First-principles data

According to r2SCAN with HSE06 band edges, N on O's site in SrSeO3 [P21/m] (site 2e at 0.83 0.25 0.89) has an emission width at 300 K (electron capture at charge 0) of 0.59 eV. At the r2SCAN with HSE06 band edges level, carbon incorporated on the nitrogen sublattice in Zr₃O₃N₂ [Cmcm] (remark: further charges may be stable) shows an emission width at 300 K (electron capture at charge 0) of 0.54 eV. According to r2SCAN with HSE06 band edges, chlorine incorporated on the oxygen sublattice in Mg₅(BO₃)₃F [Pnma] (Wyckoff 8d, x = 0.01, y = 0.14, z = 0.81) has an emission width at 300 K (hole capture at charge -1) of 1.13 eV. At the r2SCAN+rVV10 with HSE06 band edges level, F vacancy in AsF5 [I4/m] (site 8h at 0.07 0.26 0) (remark: By its imaginary polar vibration the perfect crystal would distort at 0 K, and these numbers are for the undistorted form) shows an emission width at 300 K (hole capture at charge 0) of 1.02 eV.